Calculated properties

PBEsol gives a neutral Ca vacancy (4-fold site) in Ca2AuN (P21/m) (32-atom cell) a mean outward displacement of first-shell atoms from the defect site of 0.208 angstrom and a largest displacement magnitude among host-lattice atoms of 0.307 angstrom.
PBEsol predicts that a neutral Mg antisite on the Cd site (Mg_{Cd}) (site 2 of 2) in ordered Mg0.25Cd0.5Zn0.25O (R3m) (supercell of 32 atoms) has a mean outward displacement of first-shell atoms from the defect site of -0.178 angstrom and a largest displacement magnitude among host-lattice atoms of 0.225 angstrom.
LDA predicts that a neutral Ga antisite on the In site (Ga_{In}) in CuAu-ordered In0.5Ga0.5Sb (supercell of 32 atoms) has a mean outward displacement of first-shell atoms from the defect site of -0.128 angstrom and a largest displacement magnitude among host-lattice atoms of 0.128 angstrom.
PBE predicts that a neutral P vacancy in WP (P-6m2) (36-atom cell) has a mean outward displacement of first-shell atoms from the defect site of -0.010 angstrom and a largest displacement magnitude among host-lattice atoms of 0.060 angstrom.
PBEsol gives a neutral Cu-site vacancy (V_{Cu}) in AuCuO (Cmme) (supercell of 24 atoms) a mean outward displacement of first-shell atoms from the defect site of -0.190 angstrom and a largest displacement magnitude among host-lattice atoms of 0.191 angstrom.
PBE predicts that a neutral In antisite on the Cd site (In_{Cd}) in CdZn2In2O6 (R3m) (supercell of 44 atoms) has a mean outward displacement of first-shell atoms from the defect site of -0.095 angstrom and a largest displacement magnitude among host-lattice atoms of 0.242 angstrom.
PBEsol gives a neutral N-site vacancy (V_{N}) (next to 2 Nb and 4 W) in Nb2WCN2 (Amm2) (supercell of 30 atoms) a mean outward displacement of first-shell atoms from the defect site of 0.007 angstrom and a largest displacement magnitude among host-lattice atoms of 0.040 angstrom.
PBE gives a neutral Ga-site vacancy (V_{Ga}) (site 1 of 2) in InGa2N3 (P63mc) (supercell of 36 atoms) a mean outward displacement of first-shell atoms from the defect site of 0.373 angstrom and a largest displacement magnitude among host-lattice atoms of 0.420 angstrom.